Calculated properties

| formula | symmetry | case | functional | result |
|---|---|---|---|---|
| ZrTiSe4 | P2/m, No. 10 | +1.2% equibiaxial strain in (100) | PBE+D3(BJ) | calculated band gap 0.00 eV |
| monoclinic AlNbO4 | C2/m, No. 12 | under uniaxial strain of +2.4% in the [100] direction, other dimensions fixed | LAK | energy relative to the unstrained cell 5.797 meV/atom; uniaxial stress, positive in tension 6.683 GPa |